Simulation summary

Calculations on the Ga_Si–B_Si complex in 4H-carborundum (4H polytype, charge -1, C1 symmetry, atom: the defect's B, with 4 C as neighbours) with r²SCAN yield a single-atom spring constant k_max along the stiffest direction with all other atoms clamped of 17.0 eV/Å², an intermediate principal value of the onsite force-constant tensor Φii (all other atoms clamped) of 14.9 eV/Å² and a smallest eigenvalue of the on-site force-constant matrix with all other atoms held fixed of 9.10 eV/Å².